amorphous Zr39Ti35Si26 oxide | r²SCAN+rVV10 (remark: a learned potential made the glass) | Cahill–Pohl κ_min at 300 K: 1.1 W m⁻¹ K⁻¹ | κ_min (Cahill-Pohl, high-T limit): 1.3 W m⁻¹ K⁻¹ | longitudinal wave velocity: 5.88 km/s | v_T: 3.23 km/s